Simulation summary

orthorhombic HfWSn2O8 (space group Pmmm)
functional: DFT-PBEsol
mass density: 8.195 g/cc
average nearest-neighbor distance: 2.030 Å
lattice parameter along the a axis: 3.154 Å
b: 6.790 Å
c: 6.887 Å
average of the 6 shortest interatomic distances from the Sn site: 2.108 Å

trigonal Ge2InGaTe5 (space group P3m1), at 3 GPa
functional: r2SCAN+rVV10
density of states at the Fermi energy: 0.303 states/eV per atom

rock-salt HfC (space group Fm-3m), +2% uniaxial strain along [001]
functional: DFT-PBEsol
volume: 12.4 A^3/atom

Sc2InGaO6 (space group R3), -1.2% uniaxial strain along [11-20]
functional: DFT-PBEsol
remark: doubtful
hole effective mass mh* harmonically averaged over directions: 1.496 m₀

trirutile Fe2TeO6, spins alternating (100) planes
functional: DFT-PBEsol
remark: doubtful
E − EFM (reference started ferromagnetic): 197.1 meV per Fe atom

trigonal Ba2SrTi3O9 (space group P3m1)
functional: DFT-PBE
elastic stiffness constant C13: 30.72 GPa
elastic stiffness constant C33: 202.9 GPa
elastic stiffness constant C44: 28.82 GPa
Poisson's ratio (Voigt–Reuss–Hill average): 0.321
isotropic aggregate VP: 5.376 km s⁻¹
polycrystalline shear wave velocity: 2.761 km s⁻¹

BiSbTe3 (space group P3m1)
functional: rev-vdW-DF2
remark: doubtful: the gap is so narrow that the bands may be crossed or inverted
calculated minimum direct energy gap: 0.101 eV

NaScO2 (space group I41/amd)
functional: MACE-MPA-0+D3(BJ) (machine-learned potential)
formation energy per atom: -3.03 eV per atom